Computed values

Within DFT-PBE, AsGaInP (C2) (ordered, space group I212121) is found to have an a-axis lattice constant of 8.251 angstrom, a unit-cell edge length b of 11.74 angstrom, a c-axis lattice parameter of 5.834 angstrom, a ρ_calc of 4.824 g/cm³ and a mean nearest-neighbour distance of 2.479 angstrom.